- uncovered (111) face of copper, N atom (bonded to H and 2 C, and to Cu of the surface) of intact adsorbed HNEtMe, coverage 1.14 per nm²: r2SCAN ΔSCF on r2SCAN+rVV10 geometries (remark: not checked against measurements) core-level N 1s binding-energy shift (relative to N bonded to H and 2 C in gaseous HNEtMe, after adding the adsorbate-free surface's work function) -0.13 eV, initial-state part of the N 1s shift (relative to N bonded to H and 2 C in gaseous HNEtMe, after adding the adsorbate-free surface's work function) 2.67 eV, final-state (screening) part of the N 1s shift (relative to N bonded to H and 2 C in gaseous HNEtMe, after adding the adsorbate-free surface's work function) -2.80 eV
- Ge(100)-(2×1) with two H atoms per dimer, one at each end, N atom (in F2N; bonded to 2 F, and to Ge of the surface) of reacted NF3 (split into F2N (on Ge) and F (on Ge)), coverage 0.78 per nm²: PBEsol ΔSCF on r2SCAN+rVV10 geometries (remark: not checked against measurements; other products may be lower; less sure, as electrons probably drifted into a level that the hole pulls down) ΔBE(N 1s) vs. gas-phase NF3 (reference N bonded to 3 F) -7.72 eV
- uncovered (111) face of nickel, N atom (in C2H6N; bonded to 2 C, and to 2 Ni of the surface) of the adsorbed product of the step Ti(NMe2)4 → Ti(NMe2)3* + NMe2*, coverage 1.20 per nm²: RPBE ΔSCF on r2SCAN+rVV10 geometries (remark: not checked against measurements; the product may have lower forms) N 1s binding energy shift with respect to N bound to 2 C and one Ti in gas-phase TDMAT (work function of the adsorbate-free surface added) 0.30 eV
- bare monoclinic HfO2(-111), N atom (bonded to 2 C and Zr) of intact adsorbed ZrCp(NMe2)3, coverage 0.76 per nm²: r2SCAN ΔSCF on r2SCAN+rVV10 geometries (remark: not checked against measurements) N 1s core-level binding-energy shift relative to N bonded to 2 C and Zr in gaseous ZrCp(NMe2)3, averaged over 3 such atoms -0.31 eV, initial-state part of the N 1s shift (relative to N bonded to 2 C and Zr in gaseous ZrCp(NMe2)3, a mean over 3 such atoms) 0.73 eV, final-state (screening) part of the N 1s shift (relative to N bonded to 2 C and Zr in gaseous ZrCp(NMe2)3, a mean over 3 such atoms) -1.04 eV
- Al0.25Ga0.75N(0001) with an overlayer of Al2O3, N atom (bonded to 3 Al at 1.81 to 1.82 Å; 0.0 Å from the defect's centre; 1.3 Å into the Al0.25Ga0.75N from the interface at the N face (000-1) of Al0.25Ga0.75N) at an N dangling bond (backed by three Al) (charge -1; 1.3 Å into the Al0.25Ga0.75N from the interface at the N face (000-1) of Al0.25Ga0.75N) in a stack: r2SCAN ΔSCF on HSE06 geometries (remark: atoms' shifts narrowly missed their lab check; one small model of the interface; the glass has partly ordered) N 1s core-level shift (CLS) referenced to the same atom in the defect-free cell -2.86 eV
- bare InP(110), N atom (in H3N2; bonded to H and N, and to In of the surface) of the adsorbed product of the step N2H4 → NHNH2* + H* (N2H4 dissociates at a bond to H), coverage 0.68 per nm²: r2SCAN ΔSCF on r2SCAN+rVV10 geometries (remark: not checked against measurements; the product may have lower forms) N 1s binding energy minus that of N bonded to 2 H and N in gaseous N2H4 -3.29 eV, initial-state contribution to the N 1s core-level shift relative to N bonded to 2 H and N in gas-phase N2H4 0.10 eV, N 1s final-state shift vs. N with 2 H and one N as nearest neighbors in N2H4 vapor -3.39 eV
- m-HfO2(010) with TiN(001) top and bottom electrodes, N atom (bonded to 4 Ti at 1.97 to 2.23 Å and 1 La at 2.36 Å; bonded to the added La; in the electrode's outer plane) at La on Ti's site (1.0 Å outside the electrode's outer plane) in a stack: r2SCAN ΔSCF (remark: atoms' shifts narrowly missed their lab check; one small model of the interface; the stack has a lower, rebuilt form; includes a wider rearrangement of the stack) N 1s core-level shift (CLS) referenced to the same atom in the defect-free cell -0.42 eV
- pristine Si0.5Ge0.5(100) with buckled dimers in a p(2×2) arrangement, N atom (bonded to 2 H and N) of intact adsorbed N2H4, coverage 0.82 per nm²: r2SCAN ΔSCF on r2SCAN+rVV10 geometries (remark: not checked against measurements; one random arrangement of the alloy; less sure, as electrons probably drifted into a level that the hole pulls down) N 1s binding energy minus that of N bonded to 2 H and N in gaseous N2H4 -0.51 eV, N 1s final-state shift vs. N with 2 H and one N as nearest neighbors in N2H4 vapor -2.63 eV
- uncovered (111) face of iridium, N atom (in C6H18N3Ti; bonded to 2 C and Ti) of the adsorbed product of the step Ti(NMe2)4 → Ti(NMe2)3* + NMe2*, coverage 0.98 per nm²: r2SCAN ΔSCF on r2SCAN+rVV10 geometries (remark: not checked against measurements; the product may have lower forms; the hole is probably overscreened in this small cell) N 1s binding energy shift with respect to N bound to 2 C and one Ti in gas-phase TDMAT (work function of the adsorbate-free surface added) 0.51 eV, final-state (screening) part of the N 1s shift (relative to N bonded to 2 C and Ti in gaseous Ti(NMe2)4, after adding the adsorbate-free surface's work function) -1.77 eV
- Si3N4/GaN (polar faces), N atom (bonded to 3 Si at 1.70 to 1.85 Å; 1.9 Å from the defect's centre; 3.6 Å into the amorphous Si3N4 from the interface at the N face (000-1) of GaN) at a Si dangling bond (backed by three N) (charge -1; 5.2 Å into the amorphous Si3N4 from the interface at the N face (000-1) of GaN) in a stack: r2SCAN ΔSCF on HSE06 geometries (remark: atoms' shifts narrowly missed their lab check; one small model of the interface; includes this model's interface dipole) N 1s binding energy shift referenced to the average in the interior of defect-free GaN -1.31 eV
- (101)-oriented α-cristobalite SiO2 with a single-silanol surface concentration of 4.9 × 10¹⁴ cm⁻², N atom (in H3N2Ni; bonded to 2 H, N and Ni) of the adsorbed product of the step O-Ni(acac)* + N2H4 → O-Ni(NHNH2)* + Hacac (earlier: Ni(acac)2 binds at O-H and loses acac as Hacac), coverage 0.61 per nm²: HSE06 ΔSCF on r2SCAN+rVV10 geometries (remark: not checked against measurements; the product may have lower forms) N 1s binding energy minus that of N bonded to 2 H and N in gaseous N2H4 1.91 eV
- SiO2/Si3N4 stack, N atom (bonded to 2 Si at 1.72 to 1.77 Å and 1 Sb at 2.18 Å; bonded to the added Sb; 5.1 Å into the amorphous Si3N4 from the other interface) at a Si dangling bond (backed by three N) with Sb in place of the Si (charge 0; 6.6 Å into the amorphous Si3N4 from the interface) in a stack: r2SCAN ΔSCF on HSE06 geometries (remark: atoms' shifts narrowly missed their lab check; one small model of the interface) N 1s core-level shift (CLS) referenced to the same atom in the defect-free cell -0.57 eV
- bare (0001) β-Si3N4, N atom (bonded to C and W) of intact adsorbed W(NtBu)2(NMe2)2, coverage 0.67 per nm²: PBEsol ΔSCF on r2SCAN+rVV10 geometries (remark: not checked against measurements; the surface is metastable, as it has a lower form; partly dissociated, with a bond stretched by over 18%; less sure, as electrons probably drifted into a level that the hole pulls down) core-level N 1s binding-energy shift (relative to N bonded to C and W in gaseous W(NtBu)2(NMe2)2) 1.19 eV
- hexagonal gallium nitride, complex formed by Li substituting for Ga and Al substituting for Ga, charge -2, atom: N with 1 Al at 1.82 Å, 2 Ga at 1.88 to 1.89 Å and 1 Li at 2.05 Å, 1.8 Å from the defect: PBEsol ΔSCF on r2SCAN geometries (remark: such values missed their lab check) ΔEB(N 1s) relative to the perfect crystal -1.88 eV
- OH/H-terminated Si(100)-(2×1) (one of each per dimer, all OH on the same side of the dimer row), N atom (in a molecule with no bond to the surface; bonded to H and 2 C) of intact adsorbed imidazole, coverage 0.85 per nm²: r2SCAN ΔSCF on r2SCAN+rVV10 geometries (remark: not checked against measurements; the surface is metastable, as it has a lower form) core-level N 1s binding-energy shift (relative to N bonded to H and 2 C in gaseous imidazole) -0.55 eV, initial-state part of the N 1s shift (relative to N bonded to H and 2 C in gaseous imidazole) 0.86 eV, final-state (screening) part of the N 1s shift (relative to N bonded to H and 2 C in gaseous imidazole) -1.41 eV
- uncovered (0001) face of ruthenium, N atom (bonded to 3 C and Al) of intact adsorbed AlH3(NMe3), coverage 0.99 per nm²: r2SCAN ΔSCF on r2SCAN+rVV10 geometries (remark: not checked against measurements; the hole is probably overscreened in this small cell) core-level N 1s binding-energy shift (relative to N bonded to 3 C and Al in gaseous AlH3(NMe3), after adding the adsorbate-free surface's work function) 0.70 eV, final-state (screening) part of the N 1s shift (relative to N bonded to 3 C and Al in gaseous AlH3(NMe3), after adding the adsorbate-free surface's work function) -1.62 eV
- bare NiAl(110) surface, N atom (in a molecule with no bond to the surface; bonded to 2 C and Ta; N-C 1.45 Å, N-Ta 1.97 Å) of intact adsorbed Ta(NMe2)5, coverage 1.08 per nm²: PBEsol ΔSCF on r2SCAN+rVV10 geometries (remark: not checked against measurements; the hole is probably overscreened in this small cell; a charge-transfer final state, so the main line may lie higher) core-level N 1s binding-energy shift (relative to N bonded to 2 C and Ta in gaseous Ta(NMe2)5, 1.45, 1.45 and 1.98 Å from its heavy neighbours, after adding the adsorbate-free surface's work function) 0.23 eV
- hexagonal boron nitride, complex formed by a N monovacancy and Si substituting for B, at the measured lattice, charge +2, atom: N with 2 B at 1.43 to 1.46 Å and 1 Si at 1.70 Å, 1.7 Å from the defect: r2SCAN ΔSCF (remark: such values missed their lab check) ΔEB(N 1s) relative to the perfect crystal 1.65 eV, initial-state component of the nitrogen 1s XPS chemical shift, referenced to the defect-free host 1.83 eV, final-state contribution to the N 1s core-level shift relative to the perfect crystal -0.18 eV
- uncovered (110) face of tungsten, N atom (bonded to 2 C and Zr) of intact adsorbed Zr(NMe2)4, coverage 0.88 per nm²: RPBE ΔSCF on r2SCAN+rVV10 geometries (remark: not checked against measurements; at best metastable, as a reacted form is lower; the hole is probably overscreened in this small cell; a charge-transfer final state, so the main line may lie higher) N 1s binding energy plus the adsorbate-free surface's work function, minus the 1s binding energy of N bonded to 2 C and Zr in gas-phase Zr(NMe2)4 0.00 eV
- AlN(10-10) with one NH2 on each surface Al atom and one H on each surface N atom, N atom (in H7N3Ta; bonded to 2 H and Ta; one of 2 alike) of the adsorbed product of the step N-H* + N-Ta(NH2)4* → (N)2Ta(NH2)3* + NH3 (earlier: TaCl5 binds at N-H and loses Cl as HCl, then NH3 replaces the grafted group's Cl with NH2, releasing HCl (four times)), coverage 1.08 per nm²: r2SCAN ΔSCF on r2SCAN+rVV10 geometries (remark: not checked against measurements; one NH2 had gained or lost an atom beforehand, which the equation doesn't show; the product may have lower forms) ΔBE(N 1s) vs. gas-phase NH3 (reference N bonded to 3 H) -3.15 eV, initial-state term of ΔEB(N 1s) relative to N attached to 3 H in NH3 gas -0.52 eV, core-hole screening part of the N 1s CLS relative to N coordinated to 3 H in an isolated NH3 molecule -2.63 eV
- hydroxylated w-ZnO(0001) with a bridging OH coverage of 5.6 nm⁻², N atom (in C8H21N2Sn; bonded to 2 C and Sn, and to Zn of the surface; one of 2 alike) of the adsorbed product of the step O-H* + Sn(tBu)(NMe2)3 → O-Sn(tBu)(NMe2)2* + HNMe2, coverage 0.92 per nm²: PBEsol ΔSCF on r2SCAN+rVV10 geometries (remark: not checked against measurements; the slab has an unscreened polarization field; the product may have lower forms) core-level N 1s binding-energy shift (relative to N bonded to 2 C and Sn in gaseous Sn(tBu)(NMe2)3) -1.70 eV